First-principles data

Rhodium incorporated on the hafnium sublattice in monoclinic HfO2 (P21/c, #14) (spin state with total moment 2 μB for defect charge +1 and 1 μB for defect charge 0) was studied in HISS (remark: the spin is unsure; such values missed their lab check), where its lattice relaxation energy in charge state +1, starting from the relaxed structure of charge state 0 equals 0.86 eV, its Huang–Rhys factor on the q = +1 potential energy surface, starting from the q = 0 structure equals 24, its ħΩ (charge +1, +1/0 configuration coordinate) equals 28 meV, its lattice relaxation energy in charge state 0, starting from the relaxed structure of charge state +1 equals 0.98 eV, its Huang–Rhys factor on the q = 0 potential energy surface, starting from the q = +1 structure equals 25 and its ħΩ (charge 0, +1/0 configuration coordinate) equals 32 meV.